{"compound": "H at a regular Si–Si bond near the interface of SiO2 on Si0.5Ge0.5(001) held at the Si lattice constant by strain", "system": "1.6 Å deep in Si0.5Ge0.5, measured from interface 1", "method": "TASK", "remark": "one site in one model; its depth differs with its charge; the same calculation in HSE06 missed its lab check", "+1/-1 CTL relative to the Si0.5Ge0.5 VBM [eV]": 0.20}